Calculated properties

## cubic antiperovskite AuCa3N
r²SCAN results
formation energy per atom: -0.8 eV per atom